Simulation summary

r2SCAN, Reuss's bound at 300 K predicts that NiGaSn (R-3m) has a r2SCAN-calculated K_Reuss at room temperature of 97.1 GPa.

r2SCAN+rVV10 predicts that CsThPa₂O₃N₃ (C2/m, monoclinic) has a net magnetic moment μ of 0.00 μB per atom.

HSEsol predicts that MgCdZn2Te4 (I-42m) has a net magnetic moment μ of 0.00 μB per atom.

r2SCAN+rVV10 gives Ba4Ti11O26 (P1) a mass per unit volume of 4.69 g/cm³, an energy above the convex hull of competing phases of 26 meV/atom and a cohesive energy per atom of 6.77 eV/atom.

r2SCAN gives the (114) Sr₂CdS₂F₂ surface (P4₂/nmc, tetragonal) an E_surf of 0.67 J/m².

r2SCAN gives the magnesium hafnium carbide MgHf₃C₂ (P6₃/mmc, hexagonal) a volume per atom of 16.4 Å3/atom.

G0W0 from r2SCAN (with r2SCAN's spin-orbit coupling added) gives the rubidium strontium telluride Rb₂Sr₈Te₉ (R-3m, rhombohedral) a computed direct bandgap Eg,dir (G0W0 with SOC) of 2.73 eV and a computed difference between the direct and fundamental band gaps (G0W0+SOC) of 0.00 eV.

r2SCAN gives CuScHf2N4 (Cmmm) a heat of formation of -1.45 eV/atom.

r2SCAN predicts that the (010) face of chromium zirconium oxide Cr₂ZrO₈ (Pmn2₁, orthorhombic) (on: anion) has an energy of adsorption Ead of H bound to an anion of -0.80 eV.

r2SCAN+rVV10 gives AsTe₂ (C2, monoclinic) a bulk modulus B of 19 GPa.

r2SCAN gives the (001) Zr₈O₃N₂ surface (C2/m, monoclinic) an E_vac − EF of 3.76 eV.

r2SCAN+rVV10 predicts that the (0001) face of strontium zinc lead arsenide SrZnPbAs₂ (R-3m, rhombohedral) has an E_surf of 0.23 J/m².